Computed values

an O vacancy with added H near the interface of Al2O3 on Si(001), 0.2 Å into the amorphous Al2O3 from interface 1, the upper (001) face of Si against Al2O3
functional: r2SCAN
remark: one site in one model; its depth differs with its charge; not checked against measurements
binding energy (positive if bound) relative to interstitial H 6.4 Å into the amorphous Al2O3 (Fermi level at the CBM of Si): -0.03 eV